DFT results

[DFT-PBEsol] Cs₄BeSb₂ [R3̄m]: elastic stiffness c13 = 5.30 GPa, elastic stiffness c33 = 29.14 GPa, elastic stiffness c44 = 3.54 GPa, Voigt-Reuss-Hill Poisson ratio ν_VRH = 0.318, v_L (polycrystal) = 2.175 km/s, shear sound speed (polycrystalline) = 1.124 km/s
[DFT-PBEsol] NiCo₂In₃ [P4/mmm]: elastic stiffness c13 = 121.7 GPa, elastic stiffness c33 = 194.5 GPa, elastic stiffness c44 = 83.66 GPa, highest spin moment of any atom = 0.614 Bohr magnetons, Voigt-Reuss-Hill Poisson ratio ν_VRH = 0.324, v_L (polycrystal) = 4.753 km/s